Calculated properties

Within r²SCAN+rVV10, a Ge atom (in GeH3; bonded to 3 H, and to N of the surface) of reacted GeH4 (split into GeH3 (on N) and H (on Ga)) on bare, unpassivated (10-10) GaN (coverage = 1.01/nm2) (remark: other products may be lower) is found to have a shortest bond length Ge-H of 1.52 Å, a longest bond length Ge-H of 1.60 Å, a bond length Ge-N (to the surface) of 1.86 Å and a height above the adsorbate-free surface's top heavy atom of 1.7 Å.
A Ge atom (bonded to 4 H) of intact adsorbed GeH4 on clean monoclinic HfO2(001) surface (coverage = 0.95/nm2) was studied in r²SCAN+rVV10 (remark: the surface is metastable, as it has a lower form; at best metastable, as a reacted form is lower), where its shortest bond length Ge-H equals 1.51 Å, its longest bond length Ge-H equals 1.56 Å and its height above the adsorbate-free surface's top heavy atom equals 2.1 Å.